First-principles data

We ran HSE on palladium at the scandium position in cubic scandium sesquioxide in Ia$\bar{3}$ (at the 8a Wyckoff position with 6 O nearest neighbours, average distance 2.12 Å) and found that its r$_{min}$(Pd–O), charge state q = +1 is 2.02 Å, its distance of the Pd atom from the lattice site, charge +1 is 0.00 Å, its r$_{min}$(Pd–O), charge state q = 0 is 2.05 Å, its distance of the Pd atom from the lattice site, charge 0 is 0.00 Å, its r$_{min}$(Pd–O), charge state q = -1 is 2.24 Å and its distance of the Pd atom from the lattice site, charge -1 is 0.00 Å.
We ran HSE on palladium at the magnesium position in ordered Mg$_{0.5}$Zn$_{0.5}$O in Pmc2$_{1}$ (chemically ordered alloy) and found that its r$_{min}$(Pd–O), charge state q = +2 is 1.99 Å, its distance of the Pd atom from the lattice site, charge +2 is 0.34 Å, its r$_{min}$(Pd–O), charge state q = +1 is 2.03 Å, its distance of the Pd atom from the lattice site, charge +1 is 0.02 Å, its r$_{min}$(Pd–O), charge state q = 0 is 2.13 Å and its distance of the Pd atom from the lattice site, charge 0 is 0.15 Å.